{"compound": "a-InGaZnO4 (low density, 4.75 g/cc)", "system": "O atom (bonded to 2 In and 1 Ga at 1.85 to 2.16 Å), quenched structure 7, no defects", "method": "r²SCAN with semicore states", "remark": "such values missed their lab check; a learned potential made the glass", "quadrupole coupling C_Q of ¹⁷O [MHz]": 5.29}
{"compound": "NH3 adsorbed on bare θ-TaN(0001), ending in Ta", "system": "non-dissociative adsorption, θ = 1.12 nm⁻²", "method": "RPBE", "remark": "the same calculation in r2SCAN+rVV10 missed its lab check; the surface is metastable, as it has a lower form", "adsorption energy (negative if bound) [eV]": -0.81}
{"compound": "gaseous Ti(allyl)Cl3", "method": "PBE0-D3(BJ)", "shortest Ti-C distance (centre to ligand) [Å]": 2.168, "longest Ti-C distance (centre to ligand) [Å]": 2.451, "shortest Ti-Cl distance (centre to ligand) [Å]": 2.199, "longest Ti-Cl distance (centre to ligand) [Å]": 2.211, "intrinsic atomic orbital charge on the central Ti [e]": 1.22, "Bader charge on the central Ti [e]": 1.98}
{"compound": "Cu", "space_group": "Fm-3m", "system": "under equibiaxial tensile strain in the (110) plane, relaxed along the normal", "method": "r²SCAN", "remark": "past the first instability in r2SCAN", "in-plane normal stress (along [001], at the highest stress, positive in tension) [GPa]": 25.1, "in-plane normal stress (perpendicular to [001] in the plane, at the highest stress, positive in tension) [GPa]": 24.4, "shortest Cu-Cu distance (among the unstrained crystal's neighbours, at the highest stress) [Å]": 2.35, "longest Cu-Cu distance (among the unstrained crystal's neighbours, at the highest stress) [Å]": 3.08}
{"compound": "rutile (O2Ti)", "system": "Ti vacancy, charge -3, spin 1/2, about C1 symmetry, nucleus: O with 2 Ti at 1.75 to 1.85 Å, 2.8 Å from the atom with the most spin", "method": "DD-PBE0 on HSE06 geometries", "remark": "this charge is never the stable one", "isotropic ¹⁷O hyperfine coupling a [MHz]": -3.85, "axial ¹⁷O hyperfine coupling b (A∥ = a + 2b) [MHz]": -4.08, "quadrupole coupling eQVzz/h of ¹⁷O [MHz]": -0.81, "net spin on the atom (in its Voronoi cell) [electrons]": 0.026}
{"compound": "the reaction 3 Ir(C2H4)2Cp(g) + 5 SiH4(g) → Ir3Si5(s) + 3 CpH(g) + 6 C2H4(g) + 17/2 H2(g)", "method": "ωB97M-V with measured sublimation enthalpies and rev-vdW-DF2's formation energy of the solid", "remark": "this method missed its lab check", "reaction enthalpy at 298 K [eV]": -5.38}
{"compound": "bare Rh(111)", "system": "C atom (bonded to O, and to 3 Rh of the surface) of intact adsorbed CO, coverage 1.01 per nm²", "method": "r²SCAN ΔSCF on r²SCAN+rVV10 geometries", "remark": "not checked against measurements", "core-level C 1s binding-energy shift (relative to C bonded to O in gaseous CO, after adding the adsorbate-free surface's work function) [eV]": -5.97, "initial-state part of the C 1s shift (relative to C bonded to O in gaseous CO, after adding the adsorbate-free surface's work function) [eV]": 0.23, "final-state (screening) part of the C 1s shift (relative to C bonded to O in gaseous CO, after adding the adsorbate-free surface's work function) [eV]": -6.20}
{"compound": "H loss from CH2CH* to give C2H2* and H* on the Si-terminated (10-11) facet of hexagonal-phase MoSi2", "method": "optB88-vdW//rev-vdW-DF2", "remark": "the same calculation in rev-vdW-DF2 missed its lab check; the saddle has no imaginary mode on a rigid slab; the barrier may be too low, as DFT didn't follow the whole path", "activation barrier from the adsorbed reactant [eV]": 0.84}
{"compound": "bcc Fe", "space_group": "Im-3m", "system": "Cu on Fe's site", "method": "RPBE", "remark": "this method missed its lab check", "isotropic principal value of the elastic dipole (positive if it expands the crystal) [eV]": 3.7}
{"compound": "reaction Ru(chd)(CO)3* + O* → Ru(CO)3* + cyclo[CH(O)CH2CH2CHCHCH]* on Ru(0001) precovered with 5.0 O per nm²", "system": "1.59 nm² cell, chd: 1,3-cyclohexadiene", "method": "optB88-vdW//rev-vdW-DF2", "remark": "the same calculation in rev-vdW-DF2 missed its lab check on clean surfaces' barriers; the layer rearranges into a higher form than its reference, and a lower one may exist; only an estimate, as no saddle converged", "activation barrier from the separately adsorbed reactants [eV]": 2.63}
{"compound": "amorphous 1:2:1 indium-gallium-zinc oxide", "system": "O atom (bonded to 1 In, 2 Ga and 1 Zn; 3.92 Å from the defect) at interstitial H (charge +1; as a hydroxyl; nearest metals Zn at 2.5 Å, Zn at 2.5 Å, Zn at 2.5 Å, Ga at 3.2 Å and Ga at 3.2 Å)", "method": "r²SCAN", "remark": "such values missed their lab check; a learned potential made the glass", "quadrupole coupling C_Q of ¹⁷O [MHz]": 2.61, "field-gradient asymmetry η": 0.83}
{"compound": "dissociative electron capture by gaseous MnOBr to give MnBr⁻ and atomic oxygen", "method": "PBE0-D3(BJ)//ωB97X-D3(BJ)", "remark": "not checked against measurements", "thermochemical threshold energy at 0 K [eV]": 2.65}